Calculated properties

When orthorhombic CSc3Zn (Imma, #74) is calculated with DFT (r2SCAN), the density is 3.94 g/cm³.